Relaxed structures from a DFT study of these cases:
- W on Zn's site with added H near the interface of amorphous Al2O3 on amorphous InGaZn4O7
- W on Zn's site near the interface of amorphous Al2O3 on amorphous InGaZn4O7

They can include metastable forms and reference structures, such as a clean host or a free molecule. Learned potentials proposed many of the starting structures, and made any amorphous part.

A periodic cell (Al52Ga11HIn11O155WZn43, net moment 1 μB), relaxed in r2SCAN:
274
Lattice="11 0 0 0 11 0 0 0 25.5228" pbc="T T T"
Zn 3.537 4.381 0.041
Al 3.58 1.325 0.063
O 5.471 3.857 0.141
Zn 0.517 1.317 0.182
O 8.523 7.73 0.162
Al 10.648 4.557 0.341
Zn 2.198 6.945 0.382
Zn 10.477 7.88 0.421
Zn 5.055 8.615 0.364
Ga 6.6 0.486 0.521
In 7.517 5.792 0.649
O 6.976 9.716 0.565
O 3.175 8.831 0.782
Zn 8.573 2.27 1.434
O 2.944 5.574 1.44
O 5.955 7.19 1.432
O 3.911 1.808 1.735
O 10.386 1.519 1.798
O 7.699 3.974 2.008
O 6.814 1.339 2.132
O 10.811 4.436 2.135
O 0.84 7.575 2.088
In 7.694 8.432 2.107
In 5.659 3.188 2.264
Zn 4.409 6.491 2.384
Zn 1.315 5.654 2.598
O 8.653 6.585 2.587
Zn 2.326 8.866 2.591
Zn 10.666 10.865 2.755
O 9.48 9.343 2.926
Ga 3.023 0.928 3.103
Zn 0.297 2.724 3.146
O 1.645 10.633 3.078
O 4.819 4.861 3.327
Zn 10.39 7.622 3.462
In 8.892 4.745 3.593
O 6.888 9.58 3.64
O 3.718 7.869 3.662
Zn 6.223 0.64 3.886
O 2.087 2.343 3.911
O 4.323 10.952 3.976
O 5.454 2.517 4.381
Zn 5.271 8.849 4.351
O 1.896 5.452 4.485
Ga 8.615 9.992 4.578
O 10.111 3.275 4.694
In 3.392 3.815 4.679
O 10.264 0.123 4.768
Zn 5.714 5.711 4.824
O 0.793 8.386 4.853
O 9.905 6.251 5.02
Zn 2.43 7.311 5.03
Zn 1.024 10.325 5.081
O 7.671 0.458 5.281
O 7.525 4.92 5.271
O 6.365 7.351 5.556
Zn 9.414 1.64 5.764
In 0.323 4.727 5.761
Ga 8.128 6.758 5.825
O 8.822 8.613 5.782
Zn 4.171 0.302 5.865
O 4.613 4.68 6.114
In 6.371 3.195 6.191
O 4.824 9.438 6.214
H 3.99 8.94 6.39
In 10.636 7.867 6.538
O 2.289 10.945 6.494
O 1.89 3.551 6.659
O 2.754 8.089 6.933
O 5.311 1.343 7.012
Zn 1.545 1.653 6.951
Zn 7.049 0.271 7.13
O 8.008 2.151 7.251
Zn 5.963 8.291 7.321
O 0.564 6.146 7.412
O 10.678 1.617 7.47
O 8.686 6.812 7.676
O 0.308 9.458 7.702
Zn 4.697 5.185 7.959
W 2.221 9.543 8.131
O 6.247 4.068 8.2
Zn 2.325 6.638 8.19
O 6.891 9.738 8.379
Zn 9.66 2.903 8.501
Ga 2.01 3.814 8.519
O 5.57 6.839 8.519
Zn 10.713 0.091 8.603
Zn 4.267 1.175 8.615
Zn 7.321 5.668 8.795
O 2.589 2.094 8.877
Zn 10.261 5.691 8.908
Zn 6.976 2.48 8.966
O 3.823 10.265 9.029
In 8.547 8.495 9.107
O 3.136 5.14 9.155
O 8.784 4.471 9.32
O 0.428 3.997 9.418
O 2.266 7.994 9.631
O 9.455 10.257 9.791
O 1.311 10.8 9.919
O 5.686 1.365 9.979
O 8.606 2.084 10.111
Zn 5.868 10.234 10.13
O 10.406 7.21 10.156
O 7.568 7.126 10.382
Zn 5.591 7.247 10.411
In 2.095 1.667 10.911
Ga 1.064 7.308 10.928
Ga 8.588 0.48 10.993
In 2.99 9.565 11.014
Ga 8.467 3.712 11.124
O 6.626 3.886 11.347
Zn 3.498 5.063 11.268
O 4.905 8.842 11.303
Zn 10.825 9.978 11.282
Ga 5.41 2.465 11.436
Zn 0.47 4.429 11.356
O 3.704 3.152 11.507
O 7.167 10.539 11.532
Zn 8.975 6.98 11.728
O 9.65 4.979 11.82
O 3.38 0.359 11.952
O 1.746 5.868 11.957
O 4.972 6.132 11.95
O 1.214 8.818 11.992
O 10.007 0.498 12.139
O 0.796 2.704 12.178
O 9.436 8.698 12.599
Zn 6.513 5.292 12.774
O 8.469 2.583 12.865
Zn 4.825 7.776 13.056
Zn 7.761 9.557 13.072
O 5.628 1.651 13.179
Ga 10.243 2.051 13.166
Al 4.127 0.581 13.516
O 8.028 6.268 13.596
Zn 0.026 8.633 13.667
Zn 9.71 5.337 13.773
O 3.037 7.577 13.849
Al 2.021 6.119 14.006
Ga 7.142 2.434 14.132
Zn 1.637 2.699 14.137
Zn 4.346 3.301 14.094
O 6.379 8.338 14.134
O 2.748 4.47 14.184
O 0.235 6.713 14.188
O 6.228 4.095 14.343
O 3.243 1.696 14.442
O 10.503 3.749 14.373
O 4.256 10 14.357
O 0.242 1.3 14.461
O 7.239 10.65 14.632
O 1.268 9.652 14.805
Al 7.606 7.316 14.988
Al 2.884 8.94 14.954
Al 5.814 9.788 15.287
Al 0.396 0.015 15.56
O 7.822 1.906 15.778
O 9.096 7.828 15.828
O 1.814 6.033 15.939
Al 8.159 0.201 15.996
O 4.353 5.732 15.992
Al 0.175 6.742 16.027
O 9.741 10.432 15.954
Al 10.761 3.781 16.094
Al 2.956 4.482 16.129
Al 5.907 4.798 16.072
O 1.503 3.286 16.236
O 4.624 3.296 16.172
O 6.838 6.389 16.239
O 5.342 0.175 16.562
O 10.113 5.431 16.568
O 3.201 8.424 16.594
O 6.393 8.914 16.719
O 7.407 4.171 16.987
Al 9.752 8.979 16.974
O 0.93 0.538 17.07
Al 4.846 1.805 17.097
O 0.356 8.213 17.053
O 9.864 2.875 17.238
Al 3.537 6.515 17.416
Al 1.633 2.016 17.509
Al 7.967 2.55 17.538
Al 8.563 5.381 17.54
O 7.75 0.025 17.732
Al 6.436 7.475 17.816
Al 1.935 8.664 17.84
O 3.296 1.55 17.927
O 3.06 4.756 17.912
Al 6.089 10.266 18.002
O 6.175 2.34 18.202
O 5.044 6.55 18.435
O 7.801 6.615 18.571
O 2.433 7.205 18.626
O 9.477 9.427 18.668
O 2.232 10.047 18.842
O 1.104 2.95 18.906
O 8.792 1.912 19.095
Al 10.211 3.077 19.096
O 9.182 4.581 19.086
O 5.972 8.827 19.087
Al 8.943 0.148 19.25
O 5.09 0.149 19.336
Al 3.33 0.367 19.255
Al 2.508 4.196 19.471
Al 5.739 3.092 19.72
O 6.457 4.688 20.045
O 3.935 3.104 20.082
O 1.127 5.295 20.057
Al 5.189 5.922 20.084
O 0.726 8.415 20.127
Al 9.998 8.498 20.066
Al 8.188 5.617 20.153
O 10.664 0.253 20.258
Al 2.016 6.96 20.332
Al 1.177 10.148 20.418
O 9.35 6.98 20.474
O 3.56 5.573 20.624
Al 5.023 8.64 20.575
O 7.745 10.807 20.552
O 2.432 0.435 20.79
Al 6.097 0.347 20.893
O 10.533 3.025 20.93
O 3.293 8.329 20.979
O 5.891 2.074 21.151
O 5.842 7.153 21.186
Al 0.565 4.362 21.416
O 9.507 9.184 21.64
Al 10.728 1.429 21.671
O 5.274 9.979 21.663
Al 4.228 2.627 21.835
O 2.179 3.746 22.034
O 8.349 5.539 22.018
O 1.814 6.629 22.135
Al 9.012 7.284 22.193
Al 8.391 10.479 22.226
O 0.934 10.062 22.353
O 9.216 1.126 22.523
Al 3.269 5.325 22.506
Al 2.333 0.314 22.586
O 3.945 1.141 22.763
O 4.692 4.078 22.796
Al 2.955 8.058 22.753
O 1.049 1.608 22.932
O 10.768 4.81 22.946
O 6.814 0.318 22.975
O 7.613 7.929 23
Al 5.955 7.207 23.081
O 4.191 6.816 23.151
Al 8.935 4.567 23.332
O 10.419 7.485 23.274
O 7.53 3.367 23.384
Al 10.596 9.301 23.371
Al 5.04 10.555 23.39
O 3.233 9.833 23.485
Al 7.875 1.65 23.555
Al 0.798 6.34 23.657
Al 1.628 3.25 23.774
O 8.942 9.939 23.891
Al 6.012 4.197 23.988
O 2.257 5.074 24.08
O 5.728 8.854 24.084
O 6.504 5.863 24.196
O 1.922 7.845 24.229
Al 7.676 8.879 24.551
O 2.994 2.715 24.769
Al 2.091 9.551 25.008
O 5.009 0.394 25.084
O 0.365 3.149 25.087
O 9.049 4.73 25.106
O 0.269 9.515 25.081
O 7.968 1.46 25.278
O 0.314 6.126 25.422
O 2.139 0.299 25.493

A periodic cell (Al52Ga11HIn11O155WZn43, net moment 1 μB), relaxed in r2SCAN:
274
Lattice="11 0 0 0 11 0 0 0 25.5228" pbc="T T T"
Al 3.609 1.343 0.021
Zn 3.553 4.376 0.038
Zn 0.539 1.321 0.183
O 5.494 3.873 0.155
O 8.547 7.749 0.174
Al 10.659 4.558 0.331
Zn 2.249 6.937 0.351
Zn 10.502 7.885 0.432
Zn 5.079 8.627 0.375
Ga 6.63 0.5 0.501
O 6.994 9.728 0.588
In 7.548 5.807 0.664
O 3.195 8.831 0.761
Zn 8.6 2.312 1.421
O 2.977 5.577 1.438
O 5.989 7.196 1.425
O 3.942 1.863 1.682
O 10.403 1.54 1.798
O 6.846 1.366 2.11
O 7.716 3.982 2.05
O 10.812 4.431 2.12
O 0.849 7.585 2.083
In 7.716 8.441 2.135
In 5.67 3.193 2.286
Zn 4.463 6.473 2.376
Zn 1.305 5.653 2.54
O 8.67 6.586 2.564
Zn 2.347 8.88 2.564
Zn 10.668 10.887 2.751
Ga 3.057 0.946 3.023
O 9.502 9.355 2.979
O 1.669 10.668 2.992
Zn 0.311 2.752 3.168
O 4.879 4.872 3.371
Zn 10.445 7.652 3.503
In 8.894 4.798 3.644
O 3.765 7.882 3.592
O 6.931 9.539 3.716
Zn 6.344 0.565 3.805
O 2.138 2.375 3.831
O 4.405 10.926 3.79
O 5.4 2.453 4.431
O 1.859 5.405 4.423
Zn 5.218 8.926 4.408
Ga 8.687 10.003 4.646
O 10.137 3.316 4.715
In 3.394 3.841 4.695
O 10.334 0.166 4.778
O 0.88 8.455 4.81
Zn 5.741 5.797 4.893
Zn 2.465 7.224 4.886
O 9.912 6.344 5.041
Zn 1.127 10.412 5.004
O 7.715 0.476 5.275
O 7.546 4.992 5.322
Zn 4.385 0.665 5.593
O 6.404 7.45 5.632
Zn 9.504 1.647 5.843
In 0.308 4.797 5.803
Ga 8.193 6.878 5.938
O 8.964 8.72 5.957
O 4.64 4.697 6.111
O 2.507 0.215 6.191
In 6.438 3.247 6.194
O 4.684 9.632 6.21
In 10.857 8.024 6.611
O 1.883 3.587 6.659
O 2.875 7.668 6.718
O 5.403 1.431 7.024
Zn 1.566 1.673 6.981
Zn 7.078 0.282 7.121
O 8.1 2.174 7.241
W 3.113 9.477 7.346
Zn 5.758 8.32 7.351
O 0.535 6.19 7.474
O 10.757 1.457 7.577
O 1.092 9.437 7.613
O 8.691 6.857 7.779
Zn 4.691 5.184 7.968
O 6.235 4.03 8.21
Zn 2.257 6.785 8.333
H 4.134 8.514 8.34
O 6.811 9.778 8.376
Ga 1.982 3.874 8.52
O 5.693 6.756 8.527
Zn 4.294 1.438 8.568
Zn 9.788 2.833 8.58
Zn 0.178 10.857 8.653
Zn 7.337 5.639 8.824
O 3.583 10.562 8.791
O 2.577 2.176 8.941
Zn 7.069 2.494 8.952
Zn 10.225 5.734 8.954
O 3.139 5.151 9.147
In 8.432 8.55 9.117
O 8.787 4.439 9.339
O 0.409 4.011 9.439
O 9.602 10.181 9.682
O 5.704 1.403 9.959
O 2.424 7.694 9.975
O 8.649 2.067 10.13
Zn 5.826 10.338 10.17
O 10.464 7.159 10.274
O 1.205 10.983 10.321
O 7.568 7.184 10.436
Zn 5.573 7.306 10.374
In 2.849 9.619 10.732
Ga 8.679 0.399 10.856
In 2.177 1.736 11.015
Ga 1.081 7.264 11.126
O 4.819 8.931 11.148
Ga 8.473 3.709 11.152
Zn 3.49 5.159 11.219
O 6.634 3.916 11.343
Ga 5.433 2.495 11.428
Zn 0.442 4.417 11.389
O 7.29 10.405 11.394
Zn 10.823 9.984 11.458
O 3.747 3.232 11.562
Zn 8.994 6.994 11.744
O 3.552 0.337 11.794
O 9.64 4.98 11.85
O 4.973 6.202 11.929
O 1.727 5.774 12.096
O 1.232 8.823 12.096
O 9.851 0.444 12.249
O 0.754 2.69 12.197
O 9.458 8.679 12.668
Zn 6.487 5.335 12.766
O 8.477 2.661 12.897
Zn 4.77 7.898 12.956
O 5.673 1.627 13.139
Zn 7.812 9.606 13.067
Ga 10.213 2.027 13.178
Al 4.155 0.547 13.415
O 8.018 6.263 13.603
Zn 0.04 8.606 13.747
Zn 9.695 5.332 13.804
O 3.052 7.551 13.874
Zn 4.322 3.286 14.04
Al 2.041 6.087 14.037
Ga 7.134 2.445 14.127
O 6.361 8.351 14.089
Zn 1.601 2.709 14.164
O 2.741 4.44 14.247
O 3.214 1.673 14.273
O 6.197 4.094 14.32
O 0.253 6.689 14.255
O 4.255 9.993 14.316
O 10.525 3.759 14.4
O 0.222 1.294 14.476
O 7.233 10.656 14.617
Al 2.888 8.936 14.945
O 1.275 9.659 14.853
Al 7.575 7.332 14.971
Al 5.808 9.78 15.257
Al 0.39 0.019 15.584
O 7.816 1.905 15.771
O 9.044 7.845 15.838
Al 8.153 0.198 15.986
Al 5.909 4.789 16.049
O 4.36 5.695 16.012
O 1.862 6.027 16.007
O 9.735 10.43 15.958
O 4.602 3.247 16.139
Al 10.766 3.777 16.118
Al 0.226 6.713 16.08
Al 2.988 4.429 16.155
O 6.82 6.388 16.223
O 1.503 3.265 16.268
O 5.331 0.168 16.548
O 10.126 5.431 16.601
O 3.207 8.433 16.591
O 6.371 8.907 16.696
O 7.408 4.169 16.97
Al 9.739 8.971 16.971
O 0.906 0.541 17.102
Al 4.842 1.79 17.099
O 0.346 8.207 17.066
O 9.855 2.872 17.251
Al 3.509 6.492 17.403
Al 1.621 2.009 17.547
Al 7.964 2.548 17.532
Al 8.557 5.383 17.54
O 7.742 0.021 17.723
Al 6.418 7.465 17.793
Al 1.941 8.667 17.829
O 3.292 1.542 17.936
O 3.082 4.72 17.94
Al 6.084 10.254 17.978
O 6.169 2.345 18.194
O 5.021 6.563 18.434
O 7.783 6.611 18.565
O 2.418 7.2 18.618
O 9.48 9.432 18.669
O 2.234 10.04 18.845
O 1.094 2.946 18.939
O 8.78 1.908 19.099
Al 10.195 3.079 19.109
O 9.166 4.581 19.092
O 5.981 8.826 19.075
Al 8.943 0.145 19.242
O 5.097 0.145 19.325
Al 3.336 0.355 19.257
Al 2.512 4.19 19.501
Al 5.741 3.093 19.716
O 6.449 4.689 20.043
O 3.943 3.092 20.106
O 1.121 5.305 20.057
Al 5.184 5.926 20.074
O 0.727 8.416 20.141
Al 9.999 8.504 20.065
Al 8.175 5.627 20.151
O 10.673 0.259 20.26
Al 2.011 6.965 20.327
Al 1.181 10.149 20.421
O 9.34 6.99 20.468
O 3.561 5.568 20.628
Al 5.035 8.636 20.564
O 7.757 10.8 20.554
O 2.446 0.426 20.793
Al 6.109 0.339 20.87
O 10.513 3.038 20.945
O 3.305 8.328 20.971
O 5.916 2.067 21.145
O 5.851 7.15 21.183
Al 0.55 4.378 21.415
O 9.518 9.187 21.646
Al 10.734 1.435 21.668
O 5.293 9.976 21.656
Al 4.271 2.618 21.845
O 2.163 3.771 22.03
O 8.35 5.549 22.018
O 1.82 6.638 22.134
Al 9.019 7.294 22.191
Al 8.4 10.48 22.229
O 0.946 10.063 22.361
O 9.226 1.126 22.523
Al 3.272 5.329 22.503
Al 2.345 0.315 22.584
Al 2.964 8.062 22.744
O 3.963 1.138 22.768
O 4.703 4.078 22.804
O 1.062 1.613 22.923
O 6.829 0.317 22.985
O 10.765 4.824 22.954
O 7.623 7.938 23.004
Al 5.967 7.212 23.081
O 4.202 6.822 23.152
Al 8.935 4.578 23.332
O 10.424 7.491 23.28
O 7.535 3.374 23.383
Al 10.607 9.307 23.377
Al 5.062 10.551 23.384
Al 7.888 1.658 23.547
O 3.252 9.834 23.479
Al 0.804 6.349 23.656
Al 1.633 3.259 23.759
O 8.954 9.945 23.898
Al 6.024 4.211 23.997
O 2.268 5.087 24.083
O 5.748 8.862 24.094
O 6.523 5.874 24.203
O 1.927 7.854 24.222
Al 7.693 8.884 24.56
O 3.012 2.729 24.736
Al 2.108 9.56 24.998
O 5.037 0.4 25.076
O 0.38 3.15 25.081
O 9.054 4.724 25.112
O 0.286 9.528 25.088
O 7.999 1.477 25.272
O 0.331 6.128 25.426
O 2.166 0.314 25.478

A periodic cell (Al52Ga11HIn11O155WZn43, net moment 1 μB), relaxed in r2SCAN:
274
Lattice="11 0 0 0 11 0 0 0 25.5228" pbc="T T T"
Al 3.594 1.349 0.033
Zn 3.543 4.379 0.047
Zn 0.534 1.326 0.154
O 5.484 3.869 0.159
O 8.537 7.748 0.177
Al 10.664 4.566 0.345
Zn 2.238 6.92 0.34
Zn 10.493 7.884 0.446
Zn 5.071 8.625 0.377
Ga 6.624 0.502 0.495
O 6.993 9.734 0.597
In 7.542 5.808 0.669
O 3.189 8.819 0.759
Zn 8.587 2.344 1.396
O 5.98 7.201 1.434
O 2.976 5.583 1.453
O 3.886 1.888 1.701
O 10.39 1.563 1.77
O 6.826 1.39 2.098
O 7.704 3.989 2.061
O 10.835 4.443 2.134
O 0.837 7.578 2.091
In 7.706 8.435 2.14
In 5.648 3.203 2.282
Zn 4.452 6.492 2.395
Zn 1.324 5.673 2.589
O 8.657 6.58 2.561
Zn 2.35 8.84 2.563
Zn 10.627 10.879 2.648
O 1.647 10.652 2.885
Ga 3.031 0.928 3.04
O 9.509 9.336 2.963
Zn 0.299 2.752 3.163
O 4.89 4.884 3.372
Zn 10.44 7.626 3.519
O 3.763 7.891 3.632
In 8.892 4.8 3.657
O 6.939 9.552 3.719
O 4.436 10.931 3.743
Zn 6.368 0.553 3.772
O 2.103 2.337 3.924
Zn 5.182 9.003 4.423
O 5.335 2.473 4.463
O 1.904 5.446 4.471
Ga 8.688 10.02 4.628
O 10.311 0.196 4.705
O 10.154 3.33 4.727
In 3.415 3.86 4.703
O 0.897 8.373 4.828
Zn 1.042 10.304 4.828
Zn 5.751 5.844 4.883
O 9.894 6.324 5.032
Zn 2.561 7.251 5.049
O 7.714 0.504 5.265
O 7.534 5.002 5.322
Zn 4.444 0.757 5.545
O 6.442 7.489 5.603
O 2.476 0.143 5.837
Zn 9.455 1.674 5.8
In 0.333 4.835 5.826
Ga 8.223 6.907 5.939
O 9.009 8.743 5.932
O 4.637 4.774 6.113
In 6.425 3.315 6.216
O 4.715 9.763 6.248
Zn 1.435 1.677 6.43
O 1.931 3.545 6.665
In 10.886 8.11 6.662
O 3.027 7.883 6.83
O 5.417 1.505 7.042
Zn 7.072 0.32 7.12
O 8.094 2.219 7.239
Zn 5.796 8.384 7.284
W 3.07 9.825 7.346
O 10.817 1.532 7.481
O 0.571 6.271 7.457
O 1.095 9.63 7.558
O 8.685 6.904 7.785
H 2.801 0.477 7.998
Zn 4.674 5.261 7.977
O 6.234 4.125 8.227
Zn 2.32 6.85 8.305
O 6.866 9.79 8.335
Zn 4.204 1.402 8.515
Zn 9.753 2.871 8.501
Ga 1.996 3.809 8.533
O 5.591 6.903 8.513
Zn 0.261 0.034 8.673
Zn 7.318 5.716 8.839
Zn 10.225 5.751 8.917
O 3.961 9.775 8.915
Zn 6.999 2.529 8.95
O 3.103 5.186 9.125
In 8.45 8.593 9.169
O 2.807 2.396 9.314
O 8.776 4.467 9.315
O 0.383 4.027 9.375
O 9.683 10.222 9.641
O 5.654 1.369 9.932
O 2.404 7.711 9.977
O 8.629 2.069 10.073
O 10.434 7.176 10.25
Zn 5.79 10.295 10.153
O 1.317 10.986 10.331
O 7.55 7.163 10.41
Zn 5.545 7.333 10.394
Ga 8.695 0.403 10.803
In 2.88 9.549 10.88
Ga 8.483 3.703 11.11
Ga 1.056 7.242 11.101
In 2.232 1.727 11.181
Zn 3.487 5.131 11.183
O 6.645 3.871 11.308
Zn 0.442 4.4 11.329
O 4.858 8.902 11.313
O 7.351 10.303 11.272
Ga 5.454 2.439 11.434
Zn 10.856 10.006 11.421
Zn 8.976 6.974 11.738
O 3.616 0.306 11.833
O 3.842 3.268 11.804
O 9.648 4.967 11.829
O 4.978 6.159 11.913
O 1.714 5.759 12.072
O 1.195 8.795 12.103
O 9.864 0.459 12.197
O 0.748 2.713 12.218
Zn 6.492 5.288 12.737
O 9.429 8.665 12.658
O 8.475 2.652 12.877
Zn 4.785 7.807 13.019
Zn 7.775 9.593 13.029
O 5.734 1.55 13.131
Ga 10.206 2.026 13.177
Al 4.207 0.529 13.462
O 8.018 6.229 13.589
Zn 10.998 8.589 13.746
Zn 9.698 5.293 13.785
Zn 4.279 3.334 13.919
O 3.033 7.531 13.879
Al 2.01 6.077 14.038
Ga 7.133 2.437 14.118
O 6.368 8.315 14.113
Zn 1.592 2.683 14.215
O 3.229 1.671 14.257
O 6.182 4.074 14.303
O 2.691 4.436 14.267
O 0.23 6.665 14.252
O 0.231 1.245 14.439
O 10.49 3.717 14.421
O 4.252 9.971 14.353
O 7.233 10.618 14.609
O 1.258 9.624 14.854
Al 7.593 7.295 14.966
Al 2.877 8.915 14.955
Al 5.812 9.745 15.266
Al 0.381 10.993 15.577
O 7.812 1.887 15.759
O 9.062 7.819 15.834
Al 8.143 0.182 15.978
Al 5.891 4.762 16.037
O 4.354 5.694 16.005
O 1.844 6.033 16.02
O 9.725 10.414 15.957
O 4.587 3.244 16.124
Al 10.745 3.769 16.135
Al 0.198 6.706 16.083
Al 2.986 4.418 16.15
O 6.838 6.36 16.229
O 1.484 3.254 16.276
O 5.333 0.158 16.549
O 10.105 5.416 16.607
O 3.199 8.419 16.602
O 6.382 8.896 16.711
O 7.391 4.14 16.966
Al 9.73 8.959 16.976
O 0.901 0.529 17.088
Al 4.828 1.786 17.083
O 0.335 8.198 17.079
O 9.844 2.846 17.26
Al 3.49 6.488 17.395
Al 7.949 2.521 17.532
Al 8.521 5.373 17.531
Al 1.608 1.996 17.552
O 7.738 0.026 17.723
Al 6.408 7.456 17.801
Al 1.929 8.657 17.838
O 3.283 1.533 17.934
O 3.074 4.712 17.936
Al 6.079 10.251 17.985
O 6.151 2.33 18.193
O 5.008 6.556 18.431
O 7.768 6.602 18.573
O 2.41 7.193 18.626
O 9.465 9.426 18.672
O 2.221 10.037 18.849
O 1.082 2.936 18.944
O 8.76 1.904 19.115
Al 10.177 3.072 19.114
O 9.149 4.574 19.088
O 5.971 8.821 19.081
Al 8.932 0.141 19.248
O 5.086 0.135 19.331
Al 3.327 0.351 19.259
Al 2.5 4.184 19.496
Al 5.728 3.085 19.712
O 6.437 4.682 20.044
O 3.929 3.087 20.108
O 1.114 5.298 20.059
Al 5.174 5.922 20.072
O 0.718 8.412 20.148
Al 9.991 8.498 20.067
Al 8.167 5.619 20.152
O 10.664 0.255 20.263
Al 2.005 6.959 20.331
Al 1.173 10.145 20.426
O 9.333 6.983 20.47
O 3.553 5.566 20.632
Al 5.026 8.633 20.569
O 7.744 10.794 20.558
O 2.437 0.422 20.799
Al 6.096 0.335 20.872
O 10.503 3.036 20.95
O 3.295 8.327 20.975
O 5.906 2.063 21.146
O 5.84 7.145 21.186
Al 0.542 4.374 21.418
O 9.507 9.183 21.647
Al 10.726 1.433 21.671
O 5.286 9.971 21.664
Al 4.263 2.617 21.847
O 2.155 3.772 22.039
O 8.34 5.547 22.025
O 1.812 6.635 22.137
Al 9.008 7.292 22.192
Al 8.389 10.476 22.232
O 0.935 10.064 22.37
O 9.216 1.123 22.523
Al 3.266 5.329 22.506
Al 2.336 0.315 22.593
Al 2.956 8.063 22.746
O 3.955 1.137 22.773
O 4.696 4.078 22.807
O 1.051 1.614 22.931
O 6.818 0.317 22.993
O 10.758 4.826 22.957
O 7.614 7.938 23.006
Al 5.959 7.211 23.083
O 4.194 6.824 23.159
Al 8.93 4.579 23.341
O 10.412 7.49 23.282
O 7.528 3.377 23.39
Al 10.597 9.305 23.384
Al 5.051 10.553 23.389
Al 7.878 1.659 23.543
O 3.246 9.83 23.482
Al 0.791 6.352 23.654
Al 1.629 3.265 23.762
O 8.946 9.944 23.901
Al 6.015 4.212 24
O 2.264 5.093 24.091
O 5.744 8.865 24.102
O 6.515 5.874 24.212
O 1.913 7.857 24.221
Al 7.684 8.884 24.564
O 3.007 2.734 24.738
Al 2.099 9.556 25.002
O 5.022 0.405 25.089
O 0.378 3.161 25.083
O 9.052 4.717 25.126
O 0.275 9.527 25.1
O 7.994 1.477 25.269
O 0.322 6.134 25.425
O 2.158 0.315 25.454
